1. Co2Cu2Ni (space group P1): EAM (force field) energy relative to the C2/m ordering 0.090 meV per atom